DFT results

At the r2SCAN level, Mg impurity at the coincidence interface of (111)-oriented Cu and (110)-oriented W (solute on the most open Cu site, 1.11 nm² per solute atom, 10:8 surface-cell match, 5.3° rotation, W strain -0.3% and -2.3%) (remark: not checked against measurements; an idealized interface, with no sites tried inside the W) shows a segregation energy from a substitutional site in bulk Cu (negative if bound) of 0.09 eV. At the r2SCAN level, zinc solute at the Σ11[1-10](332) symmetrical tilt grain boundary in face-centered cubic copper (1 solute atom per 1.20 nm²) (remark: this method missed its lab check) shows a segregation energy from a substitutional site in bulk Cu (negative if bound) (most stable site) of -0.13 eV. At the PBEsol level, yttrium at the commensurate interface between Cu(111) and the Ta-terminated (0001) surface of trigonal Ta2N (A = 0.72 nm² per solute, coincidence lattice of 13:9 surface meshes, azimuthal rotation 13.9°, Ta2N strained by -1.2% and -1.2%) (remark: not checked against measurements; an idealized interface, with no sites tried inside the Ta2N) shows a segregation energy from a substitutional site in bulk Cu (negative if bound) (most stable site) of -0.31 eV. According to r2SCAN, Au at the Cu(111)/TaN(0001) coincidence interface with Ta-terminated WC-type TaN (A = 0.66 nm² per solute, coincidence lattice of 4:3 surface meshes, azimuthal rotation 30°, TaN strained by -0.6% and -0.6%) (remark: not checked against measurements; an idealized interface, with no sites tried inside the TaN) has a segregation energy from a substitutional site in bulk Cu (negative if bound) (most stable site) of -0.03 eV. According to r2SCAN, V at the coincidence interface of Cu(111) with Ru(0001) (one solute atom per 0.72 nm², matched at 13:12 surface cells, rotated by 16.1°, Ru strained by -2.7% and -2.7%) (remark: not checked against measurements; an idealized interface, with no sites tried inside the Ru) has a segregation energy from a substitutional site in bulk Cu (negative if bound) (most stable site) of -0.94 eV. According to r2SCAN, Mo at the coincidence interface of Cu(111) with N-terminated wurtzite AlN(000-1) (substituting on the most compressed Cu site, one solute atom per 0.72 nm², matched at 13:9 surface cells, rotated by 13.9°, AlN strained by -2.2% and -2.2%) (remark: not checked against measurements; an idealized interface, with no sites tried inside the AlN; the cell's two interfaces act on each other across the thin layer) has a segregation energy from a substitutional site in bulk Cu (negative if bound) of -0.37 eV.